Calculated properties

With GGA-PBEsol, we obtain for MnP-type MoAs a Debye temperature Θ$_D$ from the average sound velocity of 423.0 K.
Calculations on SnGe (R3m) with BEEF-vdW yield an electronic DOS in a window of about ±0.4 eV centered on the Fermi energy of 0.068 states/eV per atom.
With PET-OMat-S (machine-learned potential), we obtain for AgCuIn2Te4 (I-42m) a compression modulus of 40 GPa.
With PET-OMat-S (machine-learned potential), we obtain for Ta$_6$RhNi (Pm$\bar{3}$) an arithmetic mean of the Voigt and Reuss shear moduli of 76.43 GPa, a Young's modulus (Voigt–Reuss–Hill average) of 203.2 GPa, a C$_{11}$ of 367.1 GPa, a C$_{12}$ of 114.0 GPa, a C$_{44}$ of 53.86 GPa and a largest normal-mode wavenumber at the simulation cell's Brillouin-zone center of 250.8 1/cm.
Calculations on AgGa3Al (P63mc) with r²SCAN (remark: doubtful: it includes the strain energy of another functional's geometry) yield a heat of formation of 0.07 eV atom⁻¹.
With LDA, we obtain for A15 Cr$_3$Rh an electronic DOS in a window of about ±0.4 eV centered on the Fermi energy of 1.423 states/eV per atom.
Calculations on Hf substituting for Zr in MgZr2 (C2/m) (1 in 24) with HSE yield an electronic DOS in a window of about ±0.4 eV centered on the Fermi energy of 0.479 states/eV per atom.
Calculations on a neutral Pd interstitial in Hf2Pd (Fd-3m) (24-atom cell) with r²SCAN yield a largest displacement magnitude among host-lattice atoms of 0.996 Å.
With LDA, we obtain for the (0 0 1) facet of NaReF$_6$ (Fm$\bar{3}$m) (t$_{film}$ = 8.4 Å) (remark: doubtful: it includes the strain energy of another functional's geometry) a surface energy per unit area of 0.25 J m-2.
Calculations on Si$_3$Ge (Fmm2) with GFN1-xTB (tight binding) yield a volume per atom of 23.7 A^3/atom.
With HLE17, we obtain for the (0 0 1) facet of PtN$_2$ (Pa$\bar{3}$) (t$_{film}$ = 4.8 Å) (remark: doubtful: the cell's symmetry or starting geometry may have kept it from a lower structure) a theoretical E$_{gap}$ of 0.61 eV.
Calculations on the (0 0 1) facet of MnCu$_2$Zn$_6$ (C2/m) (t$_{film}$ = 11.3 Å) with r²SCAN (remark: not the ground state; doubtful) yield a degree of spin polarisation around E$_F$ of -15.15 %.
With PET-OMat-S (machine-learned potential), we obtain for Y$_5$W$_2$S$_{12}$ (C2/m) a compression modulus of 77 GPa.
Calculations on Ga substituting for Sn in Fe2MnSnN (P4/mmm) (25% Ga) with SOGGA yield a largest on-site spin moment of 1.200 Bohr magnetons.
With RPA@r2SCAN, we obtain for LiH$_3$SO (C2/m) a heat of formation of -0.86 eV atom⁻¹.
Calculations on a sheet of C2N2H5Cl (Cmc21) (1 layer) with HSE06+D3 yield a theoretical lowest direct band-gap energy E$_{dir}$ of 6.546 eV.